compound, case, method, remark, base-10 logarithm of the uptake rate on Cu(111) relative to SiO₂ at 150 °C
clean Cu(111) compared with amorphous SiO₂ with an OH density of 4.1 nm⁻², "initial uptake of tetrakis(tert-butoxo)hafnium after the inhibitor bis(dimethylamino)dimethylsilane (100 Pa; a full layer wherever it stays), partial pressure of the precursor: 10 Pa", transition-state theory on optB88-vdW//r²SCAN+rVV10 (no better than guessing on published processes), "r2SCAN+rVV10 missed its lab check on sticking probabilities; first steps on ideal surfaces, not a film's selectivity; one patch of a glass that a learned potential made; the slab has a lower form; this approach missed its lab check on selectivity; uptake on SiO2 may be too high", 13.2